potassium titanium arsenide (KTiAs) (P4/nmm, no. 129) / r2SCAN+rVV10 / density: 3.59 g/cm³ / decomposition energy (negative if stable): 113 meV/atom / cohesive energy: 3.67 eV atom⁻¹ / density of states at the Fermi level: 0.28 per eV per atom
LiNi4O5 (I4/m) / r2SCAN meta-GGA / density: 6.13 g/cm³ / decomposition energy (negative if stable): 29 meV/atom / cohesive energy: 4.74 eV atom⁻¹ / density of states at the Fermi level: 0.29 per eV per atom
tin telluride (SnTe) (P6₃/mmc, no. 194) / r2SCAN+rVV10 / density: 6.37 g/cm³ / cohesive energy: 3.23 eV atom⁻¹ / density of states at the Fermi level: 0.019 per eV per atom; vs observed: SnTe (Fm-3m): cohesive energy = 568 kJ/mol (heats of formation); SnTe (β, cubic, Fm-3m): density = 6.445 g/cm³
intermetallic Rh₇Ag₂In₈ (I4/mmm, no. 139) / r2SCAN meta-GGA / density: 10.72 g/cm³ / decomposition energy (negative if stable): 31 meV/atom / cohesive energy: 4.11 eV atom⁻¹ / density of states at the Fermi level: 0.39 per eV per atom
K₉Na₃CdBe₅F₂₄ (R3, no. 146) / r2SCAN+rVV10 / density: 2.91 g/cm³ / cohesive energy: 4.49 eV atom⁻¹
Tl₂SeO₃ (P-3m1, no. 164) / r2SCAN+rVV10 / density: 7.32 g/cm³ / cohesive energy: 3.55 eV atom⁻¹
Cs₃GaOS₂ (P2₁/c, no. 14) / r2SCAN meta-GGA / density: 4.11 g/cm³ / decomposition energy (negative if stable): -8 meV/atom / cohesive energy: 3.46 eV atom⁻¹
NH₄PbF₃ (R3c, no. 161) / optB86b-vdW / density: 4.50 g/cm³ / decomposition energy (negative if stable): 25 meV/atom
AgGeSbSe₃ (P2₁/c, no. 14) / r2SCAN meta-GGA / density: 5.37 g/cm³ / decomposition energy (negative if stable): 54 meV/atom / cohesive energy: 3.01 eV atom⁻¹
ordered NbI₂.₅Br₀.₅ (Pmmn, no. 59) / r2SCAN+rVV10 / density: 5.32 g/cm³ / decomposition energy (negative if stable): 35 meV/atom / cohesive energy: 3.46 eV atom⁻¹
barium neodymium phosphide (Ba₂Nd₇P₆) (C2/m, no. 12) / r2SCAN+rVV10 / density: 5.25 g/cm³ / decomposition energy (negative if stable): 24 meV/atom / density of states at the Fermi level: 0.37 per eV per atom
Mo₃GeSi₅ (Fmm2, no. 42) / DFT (PBEsol) / density: 6.83 g/cm³ / decomposition energy (negative if stable): 15 meV/atom / density of states at the Fermi level: 0.08 per eV per atom
NaNO (C2/m) / r2SCAN+rVV10 / density: 2.59 g/cm³ / decomposition energy (negative if stable): 81 meV/atom / cohesive energy: 3.77 eV atom⁻¹; vs observed: NaNO (phase not stated): density = 2.466 g/cm³ (303 K)
AlIr2O6 (P42/mnm) / r2SCAN meta-GGA / density: 9.33 g/cm³ / cohesive energy: 5.45 eV atom⁻¹ / density of states at the Fermi level: 0.351 per eV per atom
titanium tantalum vanadium oxide (TiTaVO₆) (P4₂nm, no. 102) / r2SCAN meta-GGA / density: 6.41 g/cm³ / decomposition energy (negative if stable): 7 meV/atom / cohesive energy: 6.86 eV atom⁻¹
Sc2ZrN3 (P-3m1) / r2SCAN meta-GGA / density: 5.33 g/cm³ / decomposition energy (negative if stable): 11 meV/atom / cohesive energy: 6.82 eV atom⁻¹ / density of states at the Fermi level: 0.16 per eV per atom
RbErBeCl6 (P3) / r2SCAN+rVV10 / density: 2.98 g/cm³ / decomposition energy (negative if stable): 139 meV/atom
MgTaVCoIr₂Sb₃ (Cc, no. 9) / r2SCAN meta-GGA / density: 10.55 g/cm³ / decomposition energy (negative if stable): 13 meV/atom / cohesive energy: 5.05 eV atom⁻¹
magnesium titanium oxide (MgTiO₃) (R-3c, no. 167) / r2SCAN meta-GGA / density: 3.91 g/cm³ / decomposition energy (negative if stable): 127 meV/atom / cohesive energy: 6.10 eV atom⁻¹; vs observed: MgTiO3 (R-3): density = 3.91 g/cm³ (single crystal, synthetic crystals, specific gravity)
intermetallic MgCo (Fd-3m, no. 227) / r2SCAN meta-GGA / density: 4.54 g/cm³ / decomposition energy (negative if stable): 42 meV/atom / cohesive energy: 3.18 eV atom⁻¹ / density of states at the Fermi level: 0.75 per eV per atom
V4Au5N3 (P-6m2) / r2SCAN meta-GGA / density: 13.30 g/cm³ / cohesive energy: 4.82 eV atom⁻¹ / density of states at the Fermi level: 0.466 per eV per atom
intermetallic MgAg₃Ga₂ (Pmmn, no. 59) / r2SCAN meta-GGA / density: 7.88 g/cm³ / decomposition energy (negative if stable): 19 meV/atom / cohesive energy: 2.73 eV atom⁻¹ / density of states at the Fermi level: 0.26 per eV per atom
strontium tin antimonide (SrSnSb₂) (I-42d, no. 122) / r2SCAN+rVV10 / density: 5.13 g/cm³ / decomposition energy (negative if stable): 163 meV/atom / cohesive energy: 3.19 eV atom⁻¹
calcium tin nitride (CaSnN₂) (R-3m, no. 166) / r2SCAN meta-GGA / density: 5.94 g/cm³ / decomposition energy (negative if stable): -85 meV/atom / cohesive energy: 4.33 eV atom⁻¹
Sr₂La₂HgZnTl₂ (P-4m2, no. 115) / r2SCAN meta-GGA / density: 7.60 g/cm³ / decomposition energy (negative if stable): 24 meV/atom / cohesive energy: 2.68 eV atom⁻¹ / density of states at the Fermi level: 0.37 per eV per atom
intermetallic LuGa₂Al (Cmcm, no. 63) / r2SCAN meta-GGA / density: 7.74 g/cm³ / decomposition energy (negative if stable): 11 meV/atom / cohesive energy: 3.86 eV atom⁻¹ / density of states at the Fermi level: 0.26 per eV per atom
barium ruthenium oxide (Ba₃Ru₂O₁₀) (P3, no. 143) / r2SCAN meta-GGA / density: 4.69 g/cm³ / decomposition energy (negative if stable): 55 meV/atom / cohesive energy: 4.99 eV atom⁻¹
tantalum molybdenum oxide (TaMo₂O₆) (P4₂nm, no. 102) / r2SCAN+U / density: 7.30 g/cm³ / decomposition energy (negative if stable): 16 meV/atom
platinum hafnium telluride (PtHfTe₄) (P2₁/m, no. 11) / vdW-DF3-opt2 / density: 8.78 g/cm³ / decomposition energy (negative if stable): 53 meV/atom / density of states at the Fermi level: 0.33 per eV per atom
rubidium indium arsenide (Rb₆In₃As₅) (Cmce, no. 64) / r2SCAN+rVV10 / density: 4.31 g/cm³ / cohesive energy: 2.58 eV atom⁻¹
α-AgGaO2 (R-3m) / r2SCAN+rVV10 / density: 7.32 g/cm³ / decomposition energy (negative if stable): -69 meV/atom / cohesive energy: 4.41 eV atom⁻¹
RbCuTeS₃ (Pmn2₁, no. 31) / r2SCAN+rVV10 / density: 3.90 g/cm³ / decomposition energy (negative if stable): 25 meV/atom / cohesive energy: 3.30 eV atom⁻¹